Calculated properties

## Be7HgPo6Te2 (C2, no. 5)
r2SCAN results
modulus of elasticity in shear: 31 GPa
Young's modulus: 77 GPa

## Nb2Se3 (P21/m, no. 11)
r2SCAN results
modulus of elasticity in shear: 44 GPa
Young's modulus: 109 GPa

## Mg4PoSe3 (Pmn21, no. 31)
r2SCAN+rVV10 results
modulus of elasticity in shear: 15 GPa
Young's modulus: 40 GPa

## Rb4SrCl6 (R-3c, no. 167)
r2SCAN+rVV10 results
modulus of elasticity in shear: 9 GPa
Young's modulus: 24 GPa

## AgBe4SbO7 (P63mc, no. 186)
r2SCAN results
modulus of elasticity in shear: 121 GPa
Young's modulus: 304 GPa

## SrY3Si4 (Pmmn, no. 59)
r2SCAN+rVV10 results
modulus of elasticity in shear: 57 GPa
Young's modulus: 135 GPa

## HoSnGe (Cmcm, no. 63)
r2SCAN results
modulus of elasticity in shear: 46 GPa
Young's modulus: 115 GPa

## Zr15Ag2Hg2Sb (R-3m, no. 166)
r2SCAN+rVV10 results
modulus of elasticity in shear: 46 GPa
Young's modulus: 121 GPa

## Ta3Be2Si (Cmcm)
r2SCAN results
modulus of elasticity in shear: 148 GPa
Young's modulus: 359 GPa

## Lu6Hf3N10 (C2/m, no. 12)
r2SCAN results
modulus of elasticity in shear: 142 GPa
Young's modulus: 342 GPa

## Li10Lu10O19 (P2, no. 3)
r2SCAN results
modulus of elasticity in shear: 62 GPa
Young's modulus: 157 GPa

## AuBeAl (F-43m, no. 216)
r2SCAN results
modulus of elasticity in shear: 17.8 GPa
Young's modulus: 50.8 GPa

## CaTi2MoN4 (P63/mmc, no. 194)
r2SCAN results
modulus of elasticity in shear: 130 GPa
Young's modulus: 332 GPa

## Y2Mg2Si2Te (R3m, no. 160)
r2SCAN+rVV10 results
modulus of elasticity in shear: 19 GPa
Young's modulus: 52 GPa

## Cs2K2Ge3Ta2SiO15 (P1, no. 1)
r2SCAN results
modulus of elasticity in shear: 25 GPa
Young's modulus: 65 GPa

## LiSi3As3 (P63/m)
r2SCAN+rVV10 results
modulus of elasticity in shear: 10 GPa
Young's modulus: 26 GPa

## YScSiS (Cmcm, no. 63)
PBEsol results
modulus of elasticity in shear: 62 GPa
Young's modulus: 155 GPa

## Ca2Sc8Pt9 (I4/mmm, no. 139)
r2SCAN results
modulus of elasticity in shear: 36 GPa
Young's modulus: 96 GPa

## Cu2ReCl6 (Pnn2)
r2SCAN+rVV10 results
modulus of elasticity in shear: 11 GPa
Young's modulus: 30 GPa

## KNb3Cl8 (P3m1, no. 156)
r2SCAN+rVV10 results
modulus of elasticity in shear: 15 GPa
Young's modulus: 38 GPa

## NbMoNi6 (P-6m2)
r2SCAN results
modulus of elasticity in shear: 97 GPa
Young's modulus: 257 GPa

## Sm3Ni3Sb4 (I-43d, no. 220)
r2SCAN results
modulus of elasticity in shear: 35 GPa
Young's modulus: 92 GPa

## ordered Ga1.5Al0.5O3 (Ia-3, no. 206)
r2SCAN results
modulus of elasticity in shear: 105 GPa
Young's modulus: 270 GPa

## Ti5CN3 (R3, no. 146)
PBEsol results
modulus of elasticity in shear: 148 GPa
Young's modulus: 366 GPa